Simulation summary

According to ωB97X-D3(BJ), the gas-phase oxidative addition of SiH₂Cl₂ to RhCl(PF₃) to form Rh(SiH₂Cl)Cl₂(PF₃) has an activation entropy ΔS‡ at 298 K and 1 bar (triplet pathway, relative to isolated reactants) of -167.7 J/(mol K) and a zero-point vibrational energy (ZPVE) contribution to the enthalpy of activation from the isolated reactants on the triplet surface of 1.8 kJ mol⁻¹. According to ωB97X-D3(BJ), the gas-phase reaction WCl5 + Si(NH2)4 → W(NH2)Cl4 + SiCl(NH2)3 (second reactant: a molecular model of an amino group; surface modeled: silicon nitride) (remark: another of the model's groups binds in the highest saddle, which may lie too low) has an activation entropy at 298 K and 1 bar relative to the separated reactants on the doublet surface of -205.5 J/(mol K) and a zero-point vibrational energy contribution to the enthalpy of activation from separated reactants along the doublet path of 18.2 kJ mol⁻¹. According to ωB97X-D3(BJ), SiCl₄ + Al(CH₃)₃ → SiCl₃CH₃ + Al(CH₃)₂Cl (gas-phase ligand exchange) has an entropy of activation at 298 K and 1 bar (singlet pathway, from separated reactants) of -179.8 J/(mol K) and a zero-point energy correction to the activation enthalpy from separated reactants (singlet pathway) of 8.4 kJ mol⁻¹. At the ωB97X-D3(BJ) level, SiHCl₃ + CH₃CH(CH₃)OH → SiCl₃OCH(CH₃)₂ + H₂ (gas-phase protonolysis) shows an entropy of activation at 298 K and 1 bar (singlet pathway, from separated reactants) of -178.7 J/(mol K) and a zero-point energy correction to the activation enthalpy from separated reactants (singlet pathway) of -6.4 kJ mol⁻¹. According to ωB97X-D3(BJ), the gas-phase oxygen transfer Pt(CH3)2 + N2O → PtO(CH3)2 + N2 has an entropy of activation at 298 K and 1 bar (singlet pathway, from separated reactants) of -126.0 J/(mol K) and a zero-point energy correction to the activation enthalpy from separated reactants (singlet pathway) of -5.5 kJ mol⁻¹. According to ωB97X-D3(BJ), Al(C₂H₅)₃ + HCl → Al(C₂H₅)₂Cl + C₂H₆ (gas-phase protonolysis) has an entropy of activation at 298 K and 1 bar (singlet pathway, from separated reactants) of -144.0 J/(mol K) and a zero-point energy correction to the activation enthalpy from separated reactants (singlet pathway) of 4.0 kJ mol⁻¹. At the ωB97X-D3(BJ) level, the oxidative addition reaction [Ir(acac)] + CH₃OH → [IrH(CH₃O)(acac)] in the gas phase (acac: acetylacetonate) shows an entropy of activation at 298 K and 1 bar (singlet pathway, from separated reactants) of -163.3 J/(mol K) and a zero-point energy correction to the activation enthalpy from separated reactants (singlet pathway) of -6.7 kJ mol⁻¹. At the ωB97X-D3(BJ) level, the gas-phase reaction Hf(CH3O)3Cp + Si(OH)2(OSiH3)2 → Hf(OSi(OH)(OSiH3)2)(CH3O)2Cp + CH3OH (second reactant: a molecular model of a geminal silanol; surface modeled: silica) shows an entropy of activation at 298 K and 1 bar (singlet pathway, from separated reactants) of -260.5 J/(mol K) and a zero-point energy correction to the activation enthalpy from separated reactants (singlet pathway) of 2.0 kJ mol⁻¹. At the ωB97X-D3(BJ) level, the gas-phase oxidative addition Ir(C2H4)Cp + CH3OH → IrH(C2H4)(CH3O)Cp shows an entropy of activation at 298 K and 1 bar (singlet pathway, from separated reactants) of -178.6 J/(mol K) and a zero-point energy correction to the activation enthalpy from separated reactants (singlet pathway) of -0.9 kJ mol⁻¹. At the ωB97X-D3(BJ) level, ScCl₃ + N₂H₄ → Sc(NH₂NH)Cl₂ + HCl (gas-phase protonolysis) shows an entropy of activation at 298 K and 1 bar (singlet pathway, from separated reactants) of -154.7 J/(mol K) and a zero-point energy correction to the activation enthalpy from separated reactants (singlet pathway) of -7.8 kJ mol⁻¹. According to ωB97X-D3(BJ), the gas-phase oxidative addition of H₂O to Pt(CH₃)₂ to form PtH(CH₃)₂(OH) has an entropy of activation at 298 K and 1 bar (singlet pathway, from separated reactants) of -140.8 J/(mol K) and a zero-point energy correction to the activation enthalpy from separated reactants (singlet pathway) of -1.4 kJ mol⁻¹. At the ωB97X-D3(BJ) level, HfCl₄ + Si₂H₆ → HfHCl₃ + SiH₃SiH₂Cl (gas-phase ligand exchange) shows an entropy of activation at 298 K and 1 bar (singlet pathway, from separated reactants) of -163.4 J/(mol K) and a zero-point energy correction to the activation enthalpy from separated reactants (singlet pathway) of 6.9 kJ mol⁻¹. At the ωB97X-D3(BJ) level, the gas-phase reaction Ru(tmm)(CO)2 + Si(NH2)(OSiH3)3 → RuH(NHSi(OSiH3)3)(tmm)(CO)2 (second reactant: a molecular model of an amino group on oxide; surface modeled: silicon oxynitride; tmm: trimethylenemethane) shows an entropy of activation at 298 K and 1 bar (singlet pathway, from separated reactants) of -206.4 J/(mol K) and a zero-point energy correction to the activation enthalpy from separated reactants (singlet pathway) of -6.7 kJ mol⁻¹. At the ωB97X-D3(BJ) level, the gas-phase abstraction TaH3Cp2 + H → TaH2Cp2 + H2 shows an activation entropy at 298 K and 1 bar relative to the separated reactants on the doublet surface of -79.8 J/(mol K) and a zero-point vibrational energy contribution to the enthalpy of activation from separated reactants along the doublet path of 1.2 kJ mol⁻¹. At the ωB97X-D3(BJ) level, the gas-phase oxidative addition of CH₃CH₂I to RhCl(PF₃) to form Rh(C₂H₅)ClI(PF₃) shows an entropy of activation at 298 K and 1 bar (singlet pathway, from separated reactants) of -191.5 J/(mol K) and a zero-point energy correction to the activation enthalpy from separated reactants (singlet pathway) of 0.9 kJ mol⁻¹. At the ωB97X-D3(BJ) level, MoO₂F₂ + CH₃OH → MoO₂(CH₃O)F + HF (gas-phase protonolysis) shows an entropy of activation at 298 K and 1 bar (singlet pathway, from separated reactants) of -159.5 J/(mol K) and a zero-point energy correction to the activation enthalpy from separated reactants (singlet pathway) of -3.8 kJ mol⁻¹. According to ωB97X-D3(BJ), the gas-phase reaction MoO2Br2 + Si(OH)(CH3)(OSiH3)2 → MoO(OSi(CH3)(OSiH3)2)(OH)Br2 (second reactant: a molecular model of a silanol beside a methyl; surface modeled: a low-k organosilicate) has an entropy of activation at 298 K and 1 bar (singlet pathway, from separated reactants) of -220.8 J/(mol K) and a zero-point energy correction to the activation enthalpy from separated reactants (singlet pathway) of -3.6 kJ mol⁻¹. At the ωB97X-D3(BJ) level, the gas-phase abstraction Nb(CH3O)5 + H → Nb(CH3O)4(HCHO) + H2 shows an activation entropy at 298 K and 1 bar relative to the separated reactants on the doublet surface of -101.3 J/(mol K) and a zero-point vibrational energy contribution to the enthalpy of activation from separated reactants along the doublet path of -5.9 kJ mol⁻¹. According to ωB97X-D3(BJ), the gas-phase reaction CoCp(CO) + SiH3NHSiH3 → CoH(N(SiH3)2)Cp(CO) (second reactant: a molecular model of an imide bridge; surface modeled: silicon nitride) has an entropy of activation at 298 K and 1 bar (singlet pathway, from separated reactants) of -215.7 J/(mol K) and a zero-point energy correction to the activation enthalpy from separated reactants (singlet pathway) of 0.0 kJ mol⁻¹. At the ωB97X-D3(BJ) level, the gas-phase reaction between MoO₂Cl₂ and atomic H yielding MoO₂Cl and HCl by abstraction shows an activation entropy at 298 K and 1 bar relative to the separated reactants on the doublet surface of -95.8 J/(mol K) and a zero-point vibrational energy contribution to the enthalpy of activation from separated reactants along the doublet path of 5.6 kJ mol⁻¹. At the ωB97X-D3(BJ) level, the gas-phase reaction MoOF4 + SiH(OSiH3)3 → MoH(OSi(OSiH3)3)F4 (second reactant: a molecular model of a hydride; surface modeled: silica) shows an entropy of activation at 298 K and 1 bar (singlet pathway, from separated reactants) of -182.9 J/(mol K) and a zero-point energy correction to the activation enthalpy from separated reactants (singlet pathway) of 2.8 kJ mol⁻¹. According to ωB97X-D3(BJ), the gas-phase oxidative addition RhCl(PF3)2 + SiH2Cl2 → Rh(SiH2Cl)Cl2(PF3)2 has an entropy of activation at 298 K and 1 bar (singlet pathway, from separated reactants) of -188.8 J/(mol K) and a zero-point energy correction to the activation enthalpy from separated reactants (singlet pathway) of 2.2 kJ mol⁻¹. At the ωB97X-D3(BJ) level, the gas-phase reaction WF6 + cyclo[OSiH2OSiH2OSiH2OSiH2] → W(OSiH2OSiH2OSiH2OSiH2F)F5 (second reactant: a molecular model of a siloxane ring of four Si; surface modeled: silica) shows an entropy of activation at 298 K and 1 bar (singlet pathway, from separated reactants) of -192.5 J/(mol K) and a zero-point energy correction to the activation enthalpy from separated reactants (singlet pathway) of 7.2 kJ mol⁻¹. According to ωB97X-D3(BJ) (ωB97X-V for some structures), the gas-phase oxidative addition Ru(PhEt) + CH3OH → RuH(CH3O)(PhEt) (PhEt: ethylbenzene) has an entropy of activation at 298 K and 1 bar (singlet pathway, from separated reactants) of -188.9 J/(mol K) and a zero-point energy correction to the activation enthalpy from separated reactants (singlet pathway) of -5.6 kJ mol⁻¹. At the ωB97X-D3(BJ) level, the gas-phase reaction HfCp2Cl2 + cyclo[OSiH2OSiH2] → Hf(OSiH2OSiH2Cl)Cp2Cl (second reactant: a molecular model of a siloxane ring of two Si; surface modeled: silica) shows an entropy of activation at 298 K and 1 bar (singlet pathway, from separated reactants) of -185.5 J/(mol K) and a zero-point energy correction to the activation enthalpy from separated reactants (singlet pathway) of 4.7 kJ mol⁻¹. At the ωB97X-D3(BJ) level, Ga(CH₃)₃ + SiH₂I₂ → Ga(CH₃)₂I + SiH₂ICH₃ (gas-phase ligand exchange) shows an entropy of activation at 298 K and 1 bar (singlet pathway, from separated reactants) of -182.7 J/(mol K) and a zero-point energy correction to the activation enthalpy from separated reactants (singlet pathway) of 7.3 kJ mol⁻¹. At the ωB97X-D3(BJ) level, oxygen atom transfer between MoO₂F₂ and CO to give MoOF₂ and CO₂ in the gas phase shows an entropy of activation at 298 K and 1 bar (singlet pathway, from separated reactants) of -148.6 J/(mol K) and a zero-point energy correction to the activation enthalpy from separated reactants (singlet pathway) of 5.8 kJ mol⁻¹. According to ωB97X-D3(BJ), the gas-phase protolysis WOCl4 + (CH3)2NNH2 → WO(CH3N(CH3)NH)Cl3 + HCl has an entropy of activation at 298 K and 1 bar (singlet pathway, from separated reactants) of -194.9 J/(mol K) and a zero-point energy correction to the activation enthalpy from separated reactants (singlet pathway) of -5.6 kJ mol⁻¹. At the ωB97X-D3(BJ) level, BBr₃ + HCOOH → BBr₂OCHO + HBr (gas-phase protonolysis) shows an entropy of activation at 298 K and 1 bar (singlet pathway, from separated reactants) of -167.1 J/(mol K) and a zero-point energy correction to the activation enthalpy from separated reactants (singlet pathway) of -7.7 kJ mol⁻¹. At the ωB97X-D3(BJ) level, the gas-phase oxidative addition Ni(CO)3 + Si2H6 → Ni(SiH3)2(CO)3 shows an entropy of activation at 298 K and 1 bar (singlet pathway, from separated reactants) of -149.6 J/(mol K) and a zero-point energy correction to the activation enthalpy from separated reactants (singlet pathway) of 4.7 kJ mol⁻¹. At the ωB97X-D3(BJ) level, the gas-phase oxidative addition of SiH₄ to PtCl₂(CO)₂ to form PtH(SiH₃)Cl₂(CO)₂ shows an entropy of activation at 298 K and 1 bar (singlet pathway, from separated reactants) of -118.7 J/(mol K) and a zero-point energy correction to the activation enthalpy from separated reactants (singlet pathway) of 1.0 kJ mol⁻¹. According to ωB97X-D3(BJ), HfF₄ + HCOOH → Hf(HCOO)F₃ + HF (gas-phase protonolysis) has an entropy of activation at 298 K and 1 bar (singlet pathway, from separated reactants) of -158.8 J/(mol K) and a zero-point energy correction to the activation enthalpy from separated reactants (singlet pathway) of 0.4 kJ mol⁻¹.